DFT results

Crystal  Space group  System  Theory  Remark  Result
S at the Σ3 (112)[1-10] symmetric tilt grain boundary in bcc Mo  -  one solute atom per 0.73 nm²  RPBE  only its sign in r2SCAN was checked against measurements  Rice-Wang change in the work of separation per solute atom (negative if embrittling) (solute at its most stable site on either fracture surface) -3.49 eV
Ni5Ga3Sn2  Cmcm  r2SCAN structure, axes a < c < b  r²SCAN + Boltzmann transport with a constant mean free path  not checked against measurements  transverse orbital magnetoresistance Δρ/ρ (averaged over three axes, with field times mean free path at 100 T nm) 3.0 %; transverse orbital magnetoresistance Δρ/ρ (averaged over three axes, with field times mean free path at 1000 T nm) 59 %; longitudinal orbital magnetoresistance Δρ/ρ (averaged over three axes, with field times mean free path at 100 T nm) 1.7 %; longitudinal orbital magnetoresistance Δρ/ρ (averaged over three axes, with field times mean free path at 1000 T nm) 23 %